Relaxed structures from a DFT study of In on Zn's site at the Zn core of the 30° Shockley partial in ZnSe (F-43m)

They can include metastable forms and reference structures, such as a clean host or a free molecule. Learned potentials proposed many of the starting structures, and made any amorphous part.

The defect in the perfect supercell (InSe288Zn287, charge +1), relaxed in r2SCAN:
576
Lattice="20.8208 -19.63 0 20.8208 19.63 0 0 0 16.0279" pbc="T T T"
Se 20.822 -17.175 0
Zn 23.136 -16.359 0
Se 16.194 -13.901 0
Se 23.133 -13.905 0
Zn 18.508 -13.085 0
Zn 25.444 -13.092 0.001
Se 11.567 -10.632 -0.001
Se 18.506 -10.633 0
Se 25.442 -10.636 0.001
Zn 13.881 -9.814 0
Zn 20.818 -9.815 0
Zn 27.749 -9.824 0.008
Se 13.88 -7.361 -0.001
Se 20.817 -7.362 0
Se 27.737 -7.366 0.005
Zn 9.256 -6.544 -0.001
Zn 16.193 -6.544 0
Zn 23.125 -6.542 0.001
Se 9.255 -4.09 0
Se 16.194 -4.091 0
Se 23.131 -4.089 0
Se 30.063 -4.081 0.002
Se 37.023 -4.081 0.006
Zn 4.633 -3.271 0
Zn 11.568 -3.274 -0.001
Zn 18.505 -3.274 0
Zn 25.437 -3.266 0.002
Se 4.628 -0.818 0
Se 11.568 -0.82 0
Se 18.507 -0.82 0
Se 25.444 -0.816 0
Se 32.384 -0.793 0.004
Se 39.332 -0.813 0.001
Zn 0.009 0.005 0
Zn 6.943 -0.004 0
Zn 13.881 -0.006 0
Zn 20.818 -0.001 0
Zn 27.752 0.008 0.002
Zn 34.706 0.016 0.008
Se 6.94 2.451 0
Se 13.881 2.451 0
Se 20.821 2.453 0
Se 27.759 2.457 0
Se 34.702 2.462 0
Zn 9.253 3.262 0
Zn 16.195 3.261 0
Zn 23.133 3.272 0
Zn 30.07 3.28 0.001
Zn 37.018 3.279 0.001
Se 9.251 5.72 0.001
Se 16.197 5.72 0.001
Se 23.135 5.725 -0.001
Se 30.074 5.729 0
Zn 11.565 6.518 0.003
Zn 18.513 6.535 0
Zn 25.449 6.545 0
Zn 32.388 6.547 0
Se 11.563 8.987 0.007
Se 18.513 8.993 0.001
Se 25.449 8.998 0
Zn 13.888 9.73 0.012
Zn 20.831 9.813 0
Zn 27.763 9.817 0
Se 20.828 12.268 0.001
Se 27.763 12.269 0
Zn 16.277 13.108 0.012
Zn 23.145 13.088 0
Se 23.137 15.541 0
Zn 18.531 16.37 0.003
Zn 30.019 -6.521 0.061
Zn 32.349 -3.225 0.062
Se 13.945 12.223 0.108
Zn 19.667 -16.355 2.004
Se 19.663 -13.904 2.003
Se 26.603 -13.907 2.003
Zn 15.038 -13.083 2.004
Zn 21.976 -13.087 2.004
Se 15.037 -10.632 2.003
Se 21.975 -10.634 2.003
Se 28.913 -10.637 2.005
Zn 10.411 -9.814 2.003
Zn 17.35 -9.815 2.003
Zn 24.284 -9.817 2.006
Se 10.411 -7.361 2.003
Se 17.349 -7.362 2.003
Se 24.281 -7.363 2.005
Se 31.224 -7.366 2.011
Zn 12.725 -6.544 2.003
Zn 19.66 -6.544 2.003
Zn 26.583 -6.54 2.015
Se 5.786 -4.09 2.003
Se 12.724 -4.091 2.003
Se 19.662 -4.091 2.003
Se 26.598 -4.088 2.004
Se 33.547 -4.081 2.011
Zn 8.1 -3.273 2.003
Zn 15.037 -3.275 2.003
Zn 21.972 -3.271 2.004
Zn 28.9 -3.259 2.017
Zn 35.867 -3.256 2.015
Se 1.16 -0.817 2.004
Se 8.098 -0.819 2.003
Se 15.037 -0.82 2.003
Se 21.976 -0.818 2.003
Se 28.914 -0.812 2.004
Se 35.86 -0.812 2.005
Zn 3.475 0 2.003
Zn 10.412 -0.005 2.003
Zn 17.35 -0.005 2.003
Zn 24.285 0.003 2.004
Zn 31.221 0.019 2.015
Zn 38.179 0.008 2.006
Se 3.471 2.454 2.003
Se 10.411 2.451 2.004
Se 17.352 2.45 2.003
Se 24.29 2.455 2.003
Se 31.229 2.465 2.005
Se 38.172 2.457 2.003
Zn 5.784 3.268 2.004
Zn 12.724 3.261 2.004
Zn 19.665 3.268 2.003
Zn 26.601 3.276 2.004
Zn 33.544 3.28 2.006
Se 12.725 5.72 2.006
Se 19.666 5.723 2.003
Se 26.604 5.727 2.003
Se 33.544 5.729 2.003
Zn 8.093 6.534 2.006
Zn 15.042 6.52 2.009
Zn 21.981 6.541 2.003
Zn 28.917 6.547 2.003
Se 15.049 8.982 2.018
Se 21.981 8.996 2.003
Se 28.918 8.999 2.003
Zn 10.4 9.802 2.015
Zn 17.366 9.805 2.006
Zn 24.296 9.816 2.003
Se 17.369 12.264 2.018
Se 24.295 12.269 2.003
Zn 19.688 13.09 2.009
Zn 26.61 13.087 2.003
Se 19.67 15.542 2.006
Zn 21.988 16.362 2.004
Zn 33.514 -6.521 2.074
Se 20.822 -17.175 4.007
Zn 23.136 -16.359 4.007
Se 16.194 -13.903 4.007
Se 23.133 -13.905 4.007
Zn 18.507 -13.085 4.007
Zn 25.445 -13.09 4.007
Se 11.567 -10.631 4.007
Se 18.506 -10.633 4.007
Se 25.445 -10.634 4.007
Zn 13.88 -9.814 4.007
Zn 20.817 -9.816 4.007
Zn 27.753 -9.818 4.01
Se 13.88 -7.362 4.006
Se 20.816 -7.362 4.007
Se 27.755 -7.362 4.008
Zn 9.257 -6.543 4.006
Zn 16.192 -6.544 4.006
Zn 23.124 -6.542 4.009
Zn 30.058 -6.538 4.019
Se 9.255 -4.09 4.006
Se 16.193 -4.091 4.006
Se 23.13 -4.089 4.007
Se 30.072 -4.087 4.008
Se 37.019 -4.086 4.009
Zn 4.633 -3.271 4.007
Zn 11.569 -3.274 4.006
Zn 18.505 -3.274 4.006
Zn 25.438 -3.267 4.009
Zn 32.378 -3.257 4.019
Se 4.629 -0.818 4.007
Se 11.568 -0.82 4.007
Se 18.507 -0.82 4.006
Se 25.444 -0.816 4.007
Se 32.387 -0.811 4.008
Se 39.331 -0.815 4.007
Zn 0.006 0.004 4.007
Zn 6.943 -0.002 4.007
Zn 13.881 -0.006 4.007
Zn 20.818 -0.001 4.006
Zn 27.753 0.008 4.009
Zn 34.701 0.01 4.01
Se 6.941 2.452 4.007
Se 13.881 2.45 4.007
Se 20.821 2.453 4.006
Se 27.759 2.457 4.007
Se 34.702 2.458 4.007
Zn 9.254 3.265 4.007
Zn 16.196 3.261 4.008
Zn 23.133 3.272 4.006
Zn 30.07 3.281 4.009
Zn 37.017 3.277 4.007
Se 9.253 5.722 4.007
Se 16.199 5.718 4.011
Se 23.135 5.725 4.006
Se 30.074 5.73 4.007
Zn 11.565 6.532 4.009
Zn 18.512 6.537 4.007
Zn 25.449 6.545 4.006
Zn 32.387 6.548 4.007
Se 11.566 8.993 4.009
Se 18.513 8.994 4.009
Se 25.45 8.998 4.006
Zn 13.878 9.803 4.014
Zn 20.83 9.813 4.008
Zn 27.764 9.817 4.006
Se 13.89 12.263 4.02
Se 20.83 12.267 4.011
Se 27.764 12.27 4.006
Zn 16.205 13.094 4.014
Zn 23.146 13.088 4.008
Se 23.138 15.541 4.007
Zn 18.517 16.365 4.009
Zn 19.667 -16.356 6.01
Se 19.664 -13.904 6.01
Se 26.603 -13.906 6.01
Zn 15.037 -13.084 6.01
Zn 21.977 -13.087 6.01
Se 15.037 -10.632 6.01
Se 21.975 -10.634 6.01
Se 28.915 -10.635 6.01
Zn 10.411 -9.813 6.01
Zn 17.349 -9.815 6.01
Zn 24.285 -9.816 6.01
Se 10.411 -7.361 6.01
Se 17.348 -7.362 6.01
Se 24.286 -7.362 6.01
Se 31.23 -7.363 6.01
Zn 12.725 -6.544 6.01
Zn 19.659 -6.544 6.01
Zn 26.593 -6.541 6.01
Zn 33.537 -6.537 6.009
Se 5.786 -4.089 6.01
Se 12.724 -4.091 6.01
Se 19.662 -4.091 6.01
Se 26.6 -4.088 6.01
Se 33.546 -4.087 6.01
Zn 8.101 -3.273 6.01
Zn 15.037 -3.275 6.01
Zn 21.971 -3.271 6.01
Zn 28.907 -3.264 6.01
Zn 35.861 -3.262 6.01
Se 1.159 -0.817 6.01
Se 8.098 -0.819 6.01
Se 15.038 -0.82 6.01
Se 21.975 -0.818 6.01
Se 28.915 -0.814 6.01
Se 35.86 -0.814 6.01
Zn 3.474 0 6.01
Zn 10.412 -0.004 6.01
Zn 17.351 -0.006 6.01
Zn 24.285 0.003 6.01
Zn 31.225 0.011 6.01
Zn 38.176 0.007 6.01
Se 17.353 2.449 6.01
Se 3.471 2.454 6.01
Se 10.411 2.452 6.01
Se 24.289 2.455 6.01
Se 31.23 2.459 6.01
Se 38.172 2.456 6.01
Zn 5.784 3.269 6.01
Zn 12.724 3.264 6.01
Zn 19.665 3.267 6.01
Zn 26.601 3.276 6.01
Zn 33.543 3.278 6.01
Se 12.725 5.722 6.01
Se 19.667 5.723 6.01
Se 26.604 5.728 6.01
Se 33.544 5.728 6.01
Zn 8.093 6.537 6.01
Zn 15.038 6.533 6.01
Zn 21.981 6.541 6.01
Zn 28.917 6.549 6.01
Se 15.042 8.992 6.01
Se 21.982 8.996 6.01
Se 28.918 9 6.01
Zn 10.403 9.81 6.01
Zn 17.357 9.811 6.01
Zn 24.297 9.815 6.01
Se 17.358 12.267 6.01
Se 24.297 12.269 6.01
Zn 19.675 13.09 6.01
Zn 26.611 13.088 6.01
Se 19.668 15.542 6.01
Zn 21.986 16.361 6.01
Se 20.822 -17.175 8.013
Zn 23.136 -16.359 8.013
Se 16.194 -13.903 8.013
Se 23.133 -13.905 8.013
Zn 18.507 -13.085 8.013
Zn 25.445 -13.09 8.013
Se 11.567 -10.631 8.013
Se 18.506 -10.633 8.013
Se 25.445 -10.634 8.013
Zn 13.88 -9.814 8.013
Zn 20.817 -9.816 8.013
Zn 27.753 -9.818 8.01
Se 13.88 -7.361 8.014
Se 20.816 -7.362 8.013
Se 27.754 -7.362 8.012
Zn 9.257 -6.543 8.014
Zn 16.192 -6.544 8.014
Zn 23.124 -6.542 8.011
Zn 30.058 -6.538 8
Se 9.255 -4.09 8.013
Se 16.193 -4.091 8.014
Se 23.13 -4.089 8.013
Se 30.071 -4.087 8.012
Se 37.019 -4.086 8.011
Zn 4.633 -3.271 8.013
Zn 11.569 -3.274 8.014
Zn 18.505 -3.274 8.014
Zn 25.438 -3.267 8.011
Zn 32.377 -3.257 8
Se 4.629 -0.818 8.013
Se 11.568 -0.82 8.013
Se 18.507 -0.82 8.014
Se 25.444 -0.816 8.013
Se 32.387 -0.81 8.012
Se 39.331 -0.815 8.013
Zn 0.006 0.004 8.013
Zn 6.943 -0.002 8.013
Zn 13.881 -0.006 8.013
Zn 20.818 -0.001 8.014
Zn 27.753 0.008 8.011
Zn 34.702 0.01 8.009
Se 6.941 2.452 8.013
Se 13.881 2.45 8.013
Se 20.821 2.453 8.014
Se 27.759 2.458 8.013
Se 34.702 2.458 8.013
Zn 9.253 3.265 8.013
Zn 16.196 3.261 8.012
Zn 23.133 3.272 8.014
Zn 30.07 3.281 8.011
Zn 37.017 3.277 8.012
Se 9.253 5.722 8.013
Se 16.199 5.718 8.009
Se 23.135 5.725 8.014
Se 30.074 5.73 8.013
Zn 11.565 6.532 8.011
Zn 18.512 6.537 8.013
Zn 25.449 6.545 8.014
Zn 32.387 6.548 8.013
Se 11.566 8.993 8.011
Se 18.513 8.994 8.011
Se 25.449 8.998 8.014
Zn 13.877 9.803 8.006
Zn 20.829 9.813 8.013
Zn 27.763 9.817 8.014
Se 13.89 12.263 7.998
Se 20.83 12.267 8.009
Se 27.764 12.27 8.014
Zn 16.205 13.094 8.006
Zn 23.145 13.089 8.012
Se 23.138 15.541 8.013
Zn 18.517 16.365 8.011
Zn 33.514 -6.52 9.945
Zn 19.667 -16.355 10.016
Se 19.663 -13.904 10.017
Se 26.603 -13.907 10.016
Zn 15.038 -13.083 10.016
Zn 21.976 -13.088 10.016
Se 15.037 -10.632 10.017
Se 21.974 -10.634 10.017
Se 28.914 -10.637 10.014
Zn 10.411 -9.814 10.017
Zn 17.35 -9.815 10.017
Zn 24.284 -9.817 10.014
Se 10.411 -7.361 10.017
Se 17.349 -7.362 10.017
Se 24.281 -7.363 10.015
Se 31.224 -7.366 10.008
Zn 12.725 -6.544 10.017
Zn 19.66 -6.544 10.017
Zn 26.583 -6.54 10.005
Se 5.786 -4.09 10.017
Se 12.724 -4.091 10.017
Se 19.662 -4.091 10.017
Se 26.597 -4.088 10.015
Se 33.547 -4.08 10.008
Zn 8.1 -3.273 10.017
Zn 15.037 -3.275 10.017
Zn 21.972 -3.271 10.016
Zn 28.9 -3.259 10.003
Zn 35.867 -3.256 10.004
Se 1.16 -0.816 10.016
Se 8.098 -0.819 10.017
Se 15.037 -0.82 10.017
Se 21.976 -0.818 10.017
Se 28.914 -0.811 10.015
Se 35.86 -0.812 10.014
Zn 3.475 0 10.017
Zn 10.411 -0.005 10.017
Zn 17.35 -0.005 10.017
Zn 24.285 0.003 10.016
Zn 31.221 0.02 10.005
Zn 38.179 0.008 10.014
Se 3.471 2.454 10.017
Se 10.41 2.451 10.016
Se 17.352 2.45 10.017
Se 24.29 2.455 10.017
Se 31.229 2.465 10.015
Se 38.172 2.457 10.016
Zn 5.784 3.268 10.016
Zn 12.724 3.261 10.016
Zn 19.665 3.268 10.017
Zn 26.601 3.276 10.016
Zn 33.544 3.28 10.014
Se 12.725 5.72 10.014
Se 19.666 5.723 10.017
Se 26.604 5.727 10.017
Se 33.545 5.729 10.017
Zn 8.093 6.534 10.014
Zn 15.042 6.52 10.011
Zn 21.981 6.542 10.017
Zn 28.917 6.547 10.017
Se 15.049 8.982 10.002
Se 21.981 8.996 10.017
Se 28.918 8.999 10.017
Zn 10.4 9.802 10.004
Zn 17.366 9.805 10.014
Zn 24.296 9.816 10.017
Se 17.369 12.264 10.002
Se 24.295 12.269 10.017
Zn 19.689 13.091 10.011
Zn 26.61 13.087 10.017
Se 19.67 15.542 10.014
Zn 21.988 16.362 10.016
Se 13.946 12.223 11.91
Se 20.822 -17.175 12.02
Zn 23.137 -16.359 12.02
Se 16.194 -13.901 12.02
Se 23.133 -13.905 12.02
Zn 18.508 -13.085 12.02
Zn 25.444 -13.092 12.019
Se 11.567 -10.632 12.021
Se 18.507 -10.633 12.02
Se 25.442 -10.636 12.02
Zn 13.881 -9.814 12.021
Zn 20.818 -9.815 12.02
Zn 27.749 -9.825 12.012
Se 13.88 -7.361 12.021
Se 20.817 -7.362 12.02
Se 27.737 -7.366 12.015
Zn 9.256 -6.544 12.021
Zn 16.193 -6.544 12.021
Zn 23.125 -6.542 12.02
Zn 30.018 -6.521 11.958
Se 9.255 -4.09 12.02
Se 16.194 -4.091 12.021
Se 23.131 -4.089 12.02
Se 30.063 -4.081 12.017
Se 37.023 -4.081 12.013
Zn 4.633 -3.271 12.02
Zn 11.568 -3.274 12.021
Zn 18.505 -3.274 12.021
Zn 25.437 -3.266 12.018
Zn 32.349 -3.225 11.958
Se 4.628 -0.818 12.02
Se 11.568 -0.82 12.02
Se 18.507 -0.82 12.021
Se 25.444 -0.816 12.02
Se 32.384 -0.793 12.015
Se 39.332 -0.812 12.019
Zn 0.009 0.005 12.02
Zn 6.943 -0.004 12.02
Zn 13.881 -0.006 12.021
Zn 20.818 -0.001 12.021
Zn 27.752 0.008 12.018
Zn 34.706 0.016 12.012
Se 6.94 2.451 12.02
Se 13.881 2.451 12.02
Se 20.821 2.453 12.02
Se 27.759 2.457 12.02
Se 34.702 2.462 12.019
Zn 9.253 3.262 12.02
Zn 16.195 3.261 12.02
Zn 23.133 3.272 12.021
Zn 30.07 3.28 12.02
Zn 37.018 3.279 12.019
Se 9.251 5.72 12.019
Se 16.197 5.72 12.019
Se 23.135 5.725 12.02
Se 30.074 5.73 12.021
Zn 11.564 6.518 12.017
Zn 18.513 6.535 12.02
Zn 25.449 6.545 12.021
Zn 32.388 6.547 12.02
Se 11.563 8.987 12.013
Se 18.513 8.993 12.019
Se 25.449 8.998 12.02
Zn 13.889 9.729 12.008
Zn 20.832 9.813 12.02
Zn 27.764 9.817 12.021
Se 20.827 12.268 12.019
Se 27.763 12.269 12.021
Zn 16.277 13.108 12.008
Zn 23.145 13.088 12.02
Se 23.137 15.541 12.02
Zn 18.531 16.37 12.017
Zn 19.67 -16.353 14.024
Se 19.665 -13.902 14.024
Se 26.598 -13.91 14.024
Zn 15.038 -13.083 14.024
Zn 21.977 -13.086 14.024
Se 15.037 -10.632 14.024
Se 21.976 -10.633 14.024
Se 28.898 -10.647 14.024
Zn 10.411 -9.814 14.024
Zn 17.35 -9.815 14.024
Zn 24.285 -9.816 14.024
Se 10.411 -7.361 14.024
Se 17.349 -7.362 14.024
Se 24.284 -7.362 14.024
Se 31.103 -7.406 14.023
Zn 12.725 -6.544 14.024
Zn 19.66 -6.544 14.024
Zn 26.585 -6.537 14.024
In 33.544 -6.542 14.023
Se 5.786 -4.09 14.024
Se 12.724 -4.091 14.024
Se 19.662 -4.091 14.024
Se 26.597 -4.087 14.024
Se 33.544 -3.952 14.024
Zn 8.1 -3.273 14.024
Zn 15.037 -3.275 14.024
Zn 21.972 -3.271 14.024
Zn 28.897 -3.257 14.024
Zn 35.933 -3.226 14.024
Se 1.159 -0.817 14.024
Se 8.098 -0.819 14.024
Se 15.037 -0.82 14.024
Se 21.976 -0.818 14.024
Se 28.913 -0.812 14.024
Se 35.865 -0.793 14.024
Zn 3.475 -0.001 14.024
Zn 10.412 -0.006 14.024
Zn 17.35 -0.005 14.024
Zn 24.285 0.003 14.024
Zn 31.219 0.016 14.024
Zn 38.189 0.017 14.024
Se 3.469 2.452 14.024
Se 10.41 2.451 14.024
Se 17.352 2.451 14.024
Se 24.29 2.455 14.024
Se 31.23 2.462 14.024
Se 38.175 2.463 14.024
Zn 5.783 3.264 14.024
Zn 12.724 3.26 14.024
Zn 19.665 3.267 14.024
Zn 26.601 3.276 14.024
Zn 33.544 3.28 14.024
Se 12.724 5.721 14.024
Se 19.666 5.723 14.024
Se 26.604 5.727 14.024
Se 33.545 5.729 14.024
Zn 8.088 6.521 14.024
Zn 15.042 6.518 14.024
Zn 21.981 6.541 14.024
Zn 28.917 6.547 14.024
Se 15.047 8.987 14.024
Se 21.981 8.996 14.024
Se 28.918 8.999 14.024
Zn 10.393 9.731 14.024
Zn 17.37 9.802 14.024
Zn 24.297 9.815 14.024
Se 17.364 12.264 14.024
Se 24.295 12.269 14.024
Zn 19.69 13.091 14.024
Zn 26.61 13.087 14.024
Se 19.669 15.542 14.024
Zn 21.989 16.362 14.024
